DFT results

We ran PBEsol + non-self-consistent spin-orbit coupling on a free-standing 1.25 nm diameter [100] nanowire of Pt (space group Fm-3m) (32 atoms per repeat) and found that its Fermi-level DOS per atom is 1.77 states/(eV atom).

When silicon atoms randomly occupying titanium lattice sites in Si2Ti (space group Cmcm) (12.1 defects per 100 lattice sites, i.e. 36% of the Ti sublattice) is calculated with LDA on PBEsol geometries (remark: the lattice partly rebuilt itself on relaxing; not fully relaxed), the Fermi-level DOS per atom is 0.35 states/(eV atom).

When a freestanding 0.76-nm-diameter nanowire oriented along the [001] direction of PtSi (space group Pnma) (18 atoms per unit cell, composition Pt9Si9) is calculated with PBEsol + non-self-consistent spin-orbit coupling on rescaled r²SCAN geometries (remark: partly reconstructed from the ideal cut), the Fermi-level DOS per atom is 0.249 states/(eV atom).

We ran r²SCAN on PBEsol geometries on chlorine atoms randomly occupying ruthenium lattice sites in AlRu (space group Pm-3m) (11.8 defects per 100 lattice sites, i.e. 24% of the Ru sublattice) (remark: the lattice partly rebuilt itself on relaxing) and found that its Fermi-level DOS per atom is 0.32 states/(eV atom).

We ran PBEsol + non-self-consistent spin-orbit coupling on rescaled r²SCAN geometries on a suspended (110)-oriented film, 2.32 nm in thickness, of Ir (space group Fm-3m) (17 monolayers) and found that its Fermi-level DOS per atom is 1.09 states/(eV atom).

We ran RPBE on rescaled r²SCAN geometries on a suspended (111)-oriented film, 1.23 nm in thickness, of CoSi2 (space group Fm-3m) (12 atomic planes, both surfaces ending in Si 0.77 Å above the adjacent Co plane as cut, ordered N overlayer adsorbed on the upper surface at a coverage of 8.2 atoms nm⁻²) and found that its DOS(E_F) normalised by the number of atoms in the conductor is 0.501 states/(eV atom).

When a freestanding 1.25-nm-diameter nanowire oriented along the [110] direction of NbP (space group I4_1md) (36 atoms per unit cell, composition Nb18P18) is calculated with r2SCAN (remark: partly reconstructed from the ideal cut; magnetic here, unlike the bulk, perhaps spuriously; functionals differ widely on its moments; its moments gain little, and may vanish with more k-points), the Fermi-level DOS per atom is 0.280 states/(eV atom).

When silicon atoms randomly occupying nickel lattice sites in NiSi2 (space group Fm-3m) (5.8 defects per 100 lattice sites, i.e. 17% of the Ni sublattice) is calculated with LDA on PBEsol geometries (remark: a cell changed shape, which a film might not allow), the Fermi-level DOS per atom is 0.31 states/(eV atom).

When phosphorus atoms randomly occupying tungsten lattice sites in W (space group Im-3m) (concentration of 12.0 per 100 host sites) is calculated with PBEsol, the Fermi-level DOS per atom is 0.49 states/(eV atom).

When randomly distributed Zr vacancies in Al3Zr (space group I4/mmm) (D0_23 structure, 12.0 defects per 100 lattice sites, i.e. 48% of the Zr sublattice) is calculated with r²SCAN on PBEsol geometries (remark: a cell changed shape, which a film might not allow), the Fermi-level DOS per atom is 0.36 states/(eV atom).

We ran LDA on PBEsol geometries on nickel atoms randomly occupying silicon lattice sites in NiSi (space group Pnma) (6.2 defects per 100 lattice sites, i.e. 12% of the Si sublattice) (remark: many defects may have changed form on relaxing; a cell changed shape, which a film might not allow; not fully relaxed) and found that its Fermi-level DOS per atom is 0.38 states/(eV atom).

We ran r2SCAN on a suspended (111)-oriented film, 0.84 nm in thickness, of AlPt (space group P2_13) (12 atomic layers thick, inequivalent surfaces, Pt termination on top, cleaved 0.87 Å above the next Al plane) and found that its Fermi-level DOS per atom is 0.386 states/(eV atom).

When a-Al3Lu (melt-quench model) is calculated with LDA on PBEsol geometries (remark: a learned potential made the glass), the g(E_F) is 0.48 states/(eV atom) and the energy above the Pm-3m crystal is 0.210 eV/atom.

We ran r²SCAN on PBEsol geometries on randomly distributed Si vacancies in Pd2Si (space group P-62m) (5.8 defects per 100 lattice sites, i.e. 17% of the Si sublattice) (remark: many defects may have changed form on relaxing; a cell changed shape, which a film might not allow) and found that its Fermi-level DOS per atom is 0.33 states/(eV atom).

We ran r2SCAN on a suspended (110)-oriented film, 0.99 nm in thickness, of Al2Cu (space group I4/mcm) (9 atomic planes, both surfaces truncated at the Al plane 1.35 Å above the next Al plane, ordered array of 4.9 F adatoms per nm² on the upper surface) and found that its DOS(E_F) normalised by the number of atoms in the conductor is 0.323 states/(eV atom).

When site-exchange disorder in Al3Os2 (space group I4/mmm) (long-range order parameter 0.00, where 1 is ordered and 0 random, begun with parallel moments) is calculated with PBEsol (remark: the lattice partly rebuilt itself on relaxing; a cell changed shape, which a film might not allow), the Fermi-level DOS per atom is 0.45 states/(eV atom) and the ΔE per atom with respect to the ideal crystal is 0.303 eV per atom.

When randomly distributed O interstitials in AlIr (space group Pm-3m) (concentration of 11.8 per 100 host sites) is calculated with PBEsol (remark: a cell changed shape, which a film might not allow; not fully relaxed), the Fermi-level DOS per atom is 0.22 states/(eV atom).

We ran LDA on PBEsol geometries on germanium atoms randomly occupying silicon lattice sites in MoSi2 (space group I4/mmm) (12.2 defects per 100 lattice sites, i.e. 18% of the Si sublattice) and found that its Fermi-level DOS per atom is 0.090 states/(eV atom).

We ran r²SCAN on PBEsol geometries on randomly placed interstitial H atoms in CoSi (space group P213) (12.0 per 100 lattice sites) and found that its Fermi-level DOS per atom is 0.40 states/(eV atom).

When randomly distributed Al vacancies in AlRe2 (space group I4/mmm) (6.2 defects per 100 lattice sites, i.e. 19% of the Al sublattice) is calculated with PBEsol (remark: a cell changed shape, which a film might not allow), the Fermi-level DOS per atom is 0.46 states/(eV atom).

We ran r2SCAN on a suspended (100)-oriented film, 0.64 nm in thickness, of NTi (space group Fm-3m) (3-atomic-layer slab, ordered Cl adsorption on the top side at a coverage of 5.6 × 10¹⁴ atoms/cm²) and found that its DOS(E_F) normalised by the number of atoms in the conductor is 0.332 states/(eV atom).

When a freestanding 0.48-nm-diameter nanowire oriented along the [0001] direction of MoP (space group P-6m2) (4 atoms per unit cell, composition Mo2P2) is calculated with r2SCAN (remark: partly reconstructed from the ideal cut), the broadened density of states at the Fermi level (E_F in the band gap) is 0.0001 states/(eV atom).

When a free-standing 0.44 nm diameter [110] nanowire of Rh (space group Fm-3m) (3 atoms per repeat) is calculated with RPBE on rescaled r²SCAN geometries (remark: the relaxation wasn't fully converged), the Fermi-level DOS per atom is 1.56 states/(eV atom).

We ran PBEsol on a-RhAl (melt-quench model) (remark: a learned potential made the glass) and found that its g(E_F) is 0.45 states/(eV atom) and its energy above the Pm-3m crystal is 0.366 eV/atom.

When randomly placed interstitial O atoms in NiAl (space group Pm-3m) (2.8 per 100 lattice sites) is calculated with LDA on PBEsol geometries (remark: not fully relaxed), the Fermi-level DOS per atom is 0.38 states/(eV atom).

We ran PBEsol on rescaled r²SCAN geometries on a free-standing 0.61 nm thick (100) film of Al3Sc (space group Pm-3m) (3 atomic layers, both faces Al-terminated, with 6 Cl atoms/nm² adsorbed in an ordered layer on the top face) and found that its DOS(E_F) normalised by the number of atoms in the conductor is 0.442 states/(eV atom).

We ran r²SCAN on PBEsol geometries on a-Rh80C20 (melt-quench model) (remark: some light atoms bonded to each other; not fully relaxed; a learned potential made the glass) and found that its g(E_F) is 1.2 states/(eV atom).

When a free-standing 0.45 nm thick (112) film of TaAs (space group I41md) (4 atomic layers, unlike faces with the top one Ta-terminated) is calculated with PBEsol on rescaled r²SCAN geometries, the broadened density of states at the Fermi level (E_F in the band gap) is 0.0715 states/(eV atom).

When a suspended (100)-oriented film, 0.63 nm in thickness, of Mo (space group Im-3m) (4 monolayers) is calculated with r2SCAN (remark: magnetic here, unlike the bulk, perhaps spuriously; functionals differ widely on its moments), the Fermi-level DOS per atom is 1.01 states/(eV atom).

When randomly distributed H interstitials in Ti (space group P6_3/mmc) (concentration of 3.1 per 100 host sites) is calculated with PBEsol, the Fermi-level DOS per atom is 1.0 states/(eV atom).

We ran RPBE on rescaled r²SCAN geometries on a suspended (111)-oriented film, 1.84 nm in thickness, of Al (space group Fm-3m) (8 monolayers) and found that its Fermi-level DOS per atom is 0.408 states/(eV atom).

When site-exchange disorder in RhSi (space group Pnma) (LRO parameter 0.90, ordered = 1, random = 0) is calculated with LDA on PBEsol geometries (remark: a cell changed shape, which a film might not allow), the Fermi-level DOS per atom is 0.36 states/(eV atom) and the ΔE per atom with respect to the ideal crystal is 0.130 eV per atom.